Simulation summary

- tetragonal SrTiO3(001) surface with TiO2 termination, bare to begin with, plus 7.4 adsorbed HF per nm², 1.21 nm² cell: r2SCAN+rVV10 (remark: a rebuilt layer, which a real surface needn't reach) Bader charge before modification (mean), lifted surface O bonded to 2 added H -1.25 e, average Bader charge after modification on lifted surface O bonded to 2 added H -1.22 e, mean d(O–Ti) of intact back bonds before modification (lifted surface O bearing 2 added H) 1.984 Å, ⟨d(O–Ti)⟩ after modification (unbroken back bonds, lifted surface O bound to 2 added H) 2.132 Å
- HBr-covered Si(100), 5.1 molecules/nm² adsorbed on the clean p(2×2) buckled-dimer reconstruction, 1.18 nm² cell: r2SCAN+rVV10 (remark: a rebuilt layer, which a real surface needn't reach) mean net atomic charge (Bader) before modification, surface Si that gains 1 added H neighbors -0.20 e, final-state mean Bader charge of surface silicon bonded to 1 added H 0.76 e, initial mean bond distance to back-bonded Si neighbors, intact bonds, for surface Si that takes up 1 added H 2.354 Å, ⟨d(Si–Si)⟩ of the intact back bonds after modification for surface Si bonded to 1 of the added H atoms 2.363 Å
- GaN(10-10), with one F on each top Ga and one H on each top N, after replacing 3.0 N per nm² by 3 F each, 0.99 nm² cell: r2SCAN+rVV10 (remark: a rebuilt layer, which a real surface needn't reach) Bader charge before modification (mean), lifted surface Ga bonded to 3 added F 1.69 e, average Bader charge after modification on lifted surface Ga bonded to 3 added F 2.18 e
- bare ZrO2(001) (monoclinic, rearranged, 8.4 HBr adsorbed per nm²), 1.07 nm² cell: r2SCAN+rVV10 (remark: a rebuilt layer, which a real surface needn't reach) mean net atomic charge (Bader) before modification, surface Zr that gains 1 added Br neighbors 2.62 e, final-state mean Bader charge of surface zirconium bonded to 1 added Br 2.66 e, mean Zr–O back-bond length before modification, for back bonds that stay intact, surface Zr bonded to 1 of the added Br 2.136 Å, mean interatomic distance along intact Zr–O back bonds in the modified surface, for surface Zr binding 1 added Br 2.141 Å
- initially adsorbate-free anatase TiO2(001) with 10.9 × 10¹⁴ O atoms/cm² replaced, 2 F for each O, 1.28 nm² cell: r2SCAN+rVV10 (remark: a rebuilt layer, which a real surface needn't reach; the starting surface has a lower form) Bader charge before modification (mean), lifted surface Ti bonded to 6 added F 2.29 e, average Bader charge after modification on lifted surface Ti bonded to 6 added F 2.48 e
- Si0.5Ge0.5(100) with 19.6 O atoms per nm² adsorbed onto its 2×1 phase of doubly H-occupied dimers (one H on each atom), 1.23 nm² cell: r2SCAN+rVV10 (remark: a rebuilt layer, which a real surface needn't reach; one random arrangement of the alloy) Bader charge before modification (mean), lifted surface Ge bonded to 1 added O 0.14 e, average Bader charge after modification on lifted surface Ge bonded to 1 added O 0.91 e, pre-modification mean bond distance of intact back bonds to Ge for lifted surface Ge coordinated by 1 added O 2.445 Å, post-modification mean bond distance of intact back bonds to Ge for lifted surface Ge coordinated by 1 added O 2.820 Å
- initially bare Mo(211), after adsorbing 2.1 N per nm², 0.97 nm² cell: r2SCAN+rVV10 (remark: its electronic state is in doubt; r2SCAN+rVV10's magnetism here may be an artefact) mean net atomic charge (Bader) before modification, surface Mo that gains 1 added N neighbors -0.03 e, final-state mean Bader charge of surface molybdenum bonded to 1 added N 0.33 e, initial mean bond distance to back-bonded Mo neighbors, intact bonds, for surface Mo that takes up 1 added N 2.685 Å, ⟨d(Mo–Mo)⟩ of the intact back bonds after modification for surface Mo bonded to 1 of the added N atoms 2.741 Å
- clean GaAs(110) surface after uptake of 13.3 O atoms/nm², 1.35 nm² cell: r2SCAN+rVV10 (remark: a rebuilt layer, which a real surface needn't reach) mean net atomic charge (Bader) before modification, surface Ga that gains 1 added O neighbors 0.73 e, final-state mean Bader charge of surface gallium bonded to 1 added O 1.09 e, mean Ga–As back-bond length before modification, for back bonds that stay intact, surface Ga bonded to 1 of the added O 2.460 Å, mean interatomic distance along intact Ga–As back bonds in the modified surface, for surface Ga binding 1 added O 2.448 Å
- hydroxylated MgO(111), with 13.1 bridging OH per nm², after replacing 6.6 OH per nm² by Br, 0.92 nm² cell: r2SCAN+rVV10 (remark: a rebuilt layer, which a real surface needn't reach) Bader charge before modification (mean), lifted surface Mg bonded to 4 added Br 1.75 e, average Bader charge after modification on lifted surface Mg bonded to 4 added Br 1.69 e
- initially bare α-Al2O3(1-102), after replacing 1.6 O per nm² by 2 Cl each, 1.22 nm² cell: r2SCAN+rVV10 (remark: a rebuilt layer, which a real surface needn't reach) mean net atomic charge (Bader) before modification, surface Al that gains 1 added Cl neighbors 2.58 e, final-state mean Bader charge of surface aluminum bonded to 1 added Cl 2.56 e, mean Al–O back-bond length before modification, for back bonds that stay intact, surface Al bonded to 1 of the added Cl 1.871 Å, mean interatomic distance along intact Al–O back bonds in the modified surface, for surface Al binding 1 added Cl 1.874 Å
- O-adsorbed Pd(111) (θ = 22.9 O/nm², initially adsorbate-free surface), 0.79 nm² cell: r2SCAN+rVV10 (remark: a rebuilt layer, which a real surface needn't reach; its electronic state is in doubt; r2SCAN+rVV10's magnetism here may be an artefact) Bader charge before modification (mean), lifted surface Pd bonded to 3 added O 0.01 e, average Bader charge after modification on lifted surface Pd bonded to 3 added O 0.73 e, pre-modification mean bond distance of intact back bonds to Pd for lifted surface Pd coordinated by 3 added O 2.754 Å, post-modification mean bond distance of intact back bonds to Pd for lifted surface Pd coordinated by 3 added O 2.934 Å